DFT results

## MgGeP2 (I-42d), start: r²SCAN, carriers: electrons
G0W0@r²SCAN results
electron mass by G0W0, in the lightest direction: 0.35 mₑ
electron mass by G0W0, in the heaviest direction: 0.44 mₑ
density-of-states mass of the electrons by G0W0: 0.40 mₑ
assured density-of-states mass of the electrons by G0W0: 0.37 mₑ
complexity factor of the electrons by G0W0: 1.1
assured complexity factor of the electrons by G0W0: 1

## Ag2HgSnTe2S2 (C2), start: r²SCAN, carriers: electrons
G0W0@r²SCAN results
electron mass by G0W0, in the lightest direction: 0.09 mₑ
electron mass by G0W0, in the heaviest direction: 0.11 mₑ
assured density-of-states mass of the electrons by G0W0: 0.09 mₑ
complexity factor of the electrons by G0W0: 0.9
assured complexity factor of the electrons by G0W0: 0.9

## ordered CdTe0.8Se0.2 (I-4), start: r²SCAN, carriers: electrons
G0W0@r²SCAN results
electron mass by G0W0, in the lightest direction: 0.11 mₑ
electron mass by G0W0, in the heaviest direction: 0.11 mₑ
assured density-of-states mass of the electrons by G0W0: 0.10 mₑ
complexity factor of the electrons by G0W0: 0.9
assured complexity factor of the electrons by G0W0: 0.9

## BiInTe (Pbam), start: r²SCAN, carriers: electrons
G0W0@r²SCAN results
electron mass by G0W0, in the lightest direction: 0.06 mₑ
electron mass by G0W0, in the heaviest direction: 0.16 mₑ
assured density-of-states mass of the electrons by G0W0: 0.15 mₑ
complexity factor of the electrons by G0W0: 1.8
assured complexity factor of the electrons by G0W0: 1.8

## Ga2Te3 (Imm2), start: r²SCAN, carriers: electrons
G0W0@r²SCAN results
electron mass by G0W0, in the lightest direction: 0.18 mₑ
electron mass by G0W0, in the heaviest direction: 0.83 mₑ
assured density-of-states mass of the electrons by G0W0: 0.34 mₑ
complexity factor of the electrons by G0W0: 3
assured complexity factor of the electrons by G0W0: 1.7

## CdSiP2 chalcopyrite, start: r²SCAN, carriers: electrons
G0W0@r²SCAN results
electron mass by G0W0, in the lightest direction: 0.33 mₑ
electron mass by G0W0, in the heaviest direction: 0.84 mₑ
density-of-states mass of the electrons by G0W0: 0.45 mₑ
assured density-of-states mass of the electrons by G0W0: 0.45 mₑ
complexity factor of the electrons by G0W0: 1.1
assured complexity factor of the electrons by G0W0: 1.1